| Formula | Space group | System | Theory | Remark | Defect formation energy [eV] |
|---|---|---|---|---|---|
| ordered InP0.25As0.5Sb0.25 | Amm2 | neutral antisite antimony on the phosphorus sublattice (Sb_P), relative to the pure elements, supercell of 32 atoms | PBEsol+D3 | doubtful: it includes the strain energy of another functional's geometry | -0.12 |